{"compound": "Si–O bond rupture by aqueous H2F3⁻ attack on borosilicate glass modeled as the Si(OH)3–OB(OH)3⁻ cluster", "system": "microsolvated by 3 extra waters, 1 mol/L etchant, associative route", "method": "ωB97M-V/C-PCM//B3LYP-D4", "remark": "this method missed its lab check; continuum solvation is poor at so high a charge", "relative free energy of the product complex (PC) at 25 °C, with the sum of the isolated reactants set to zero [kJ mol⁻¹]": -7.2}
{"compound": "cleavage of the Si–C bond in Si(OH)2F-CH3, a molecular model of low-k organosilicate glass, by the NH2O⁻ ion in water", "system": "microsolvated by 3 extra waters, 1 mol/L etchant, associative route", "method": "r2SCAN-D4/SMD//B3LYP-D4", "remark": "this method missed its lab check", "relative free energy of the product complex (PC) at 25 °C, with the sum of the isolated reactants set to zero [kJ mol⁻¹]": -109.6}
{"compound": "aqueous cleavage of the Si-N bond of SiCl(OH)2-NHSiH3 (a cluster model of nitride with leftover Cl) by HF2⁻ with NH4⁺", "system": "extra explicit H2O: 3, etchant: 1 mol/L, preassociated, mechanism: associative", "method": "ωB97M-V/C-PCM//B3LYP-D4", "remark": "this method missed its lab check", "relative free energy of the product complex (PC) at 25 °C, with the sum of the isolated reactants set to zero [kJ mol⁻¹]": -52.2}
{"compound": "aqueous cleavage of the Si-N bond of SiCl(OH)2-NHSiH3 (a cluster model of nitride with leftover Cl) by H2F3⁻", "system": "microsolvated by 3 extra waters, 1 mol/L etchant, associative route", "method": "ωB97M-V/SMD//B3LYP-D4", "remark": "this method missed its lab check", "relative free energy of the product complex (PC) at 25 °C, with the sum of the isolated reactants set to zero [kJ mol⁻¹]": -36.4}
{"compound": "the aqueous cleavage of the Si-O bond of Si(OH)3-OH by HF with H3O⁺", "system": "3 further explicit waters, etchant at 1 mol/L, its parts already together, associative path", "method": "PBE0-D3(BJ)/SMD//B3LYP-D4", "remark": "this method missed its lab check", "relative free energy of the product complex (PC) at 25 °C, with the sum of the isolated reactants set to zero [kJ mol⁻¹]": -9.3}
{"compound": "H3PO4-assisted hydrolysis of the Si–O bond in the SiO2 cluster model SiF3-OSiH3 in aqueous solution", "system": "microsolvated by 3 extra waters, 1 mol/L etchant, associative route", "method": "PBE0-D3(BJ)/SMD//B3LYP-D4", "remark": "this method missed its lab check", "relative free energy of the product complex (PC) at 25 °C, with the sum of the isolated reactants set to zero [kJ mol⁻¹]": 22.1}
{"compound": "HF/HCl-mediated aqueous cleavage of the Si-O bond, borosilicate glass cluster model Si(OH)3-OB(OH)2", "system": "extra explicit H2O: 3, etchant: 1 mol/L, preassociated, mechanism: associative", "method": "LC-ωPBE-D3(BJ)/SMD//B3LYP-D4", "remark": "this method missed its lab check", "relative free energy of the product complex (PC) at 25 °C, with the sum of the isolated reactants set to zero [kJ mol⁻¹]": 4.7}
{"compound": "Ge–Si bond oxidation reaction between Ge(SiH3)2(OH)-SiH3 (cluster representation of SiGe) and the aqueous H2O2/HF system", "system": "multi-step oxidation pathway, 3 extra explicit waters, 1 mol L⁻¹ pre-associated etchant", "method": "ωB97M-V/SMD//B3LYP-D4", "remark": "this method missed its lab check", "relative free energy of the product complex (PC) at 25 °C, with the sum of the isolated reactants set to zero [kJ mol⁻¹]": -430.6}
{"compound": "cleavage of the Si–C bond in SiF3-CH3, a molecular model of low-k organosilicate glass, by aqueous HF", "system": "microsolvated by 3 extra waters, 1 mol/L etchant, associative route", "method": "LC-ωPBE-D3(BJ)/SMD//B3LYP-D4", "remark": "this method missed its lab check", "relative free energy of the product complex (PC) at 25 °C, with the sum of the isolated reactants set to zero [kJ mol⁻¹]": -70.9}
{"compound": "Ge–Si bond oxidation reaction between Ge(OH)3-SiH3 (cluster representation of SiGe) and the aqueous H2O2/HCl system", "system": "multi-step oxidation pathway, 3 extra explicit waters, 1 mol L⁻¹ pre-associated etchant", "method": "LC-ωPBE-D3(BJ)/SMD//B3LYP-D4", "remark": "this method missed its lab check", "relative free energy of the product complex (PC) at 25 °C, with the sum of the isolated reactants set to zero [kJ mol⁻¹]": -436.3}
{"compound": "the aqueous oxidation of the Ga-P bond of Ga(OH)2(H2O)-PH2 (a cluster model of GaP) by H2O2", "system": "6 further explicit waters, etchant at 1 mol/L, multistep oxidation", "method": "PBE0-D3(BJ)/SMD//B3LYP-D4", "remark": "this method missed its lab check; includes the metal's uptake of water; the metal may hold too few waters", "relative free energy of the product complex (PC) at 25 °C, with the sum of the isolated reactants set to zero [kJ mol⁻¹]": -344.9}
{"compound": "Sn–O bond cleavage in Sn(OH)3-OSn(OH)3 (a cluster model of SnO2) by OH⁻ in aqueous solution", "system": "microsolvated by 6 additional H2O, c(etchant) = 1 mol/L, bond hydrolysis", "method": "ωB97M-V/SMD//B3LYP-D4", "remark": "this method missed its lab check; includes the metal's uptake of water; the metal may hold too few waters; forms with a further bridge, which can be much lower, were left out", "relative free energy of the product complex (PC) at 25 °C, with the sum of the isolated reactants set to zero [kJ mol⁻¹]": -151.4}